formula	space group	method	heat of formation [eV per atom]
BaAuO2	P63/mmc	DFT-PBEsol	-1.40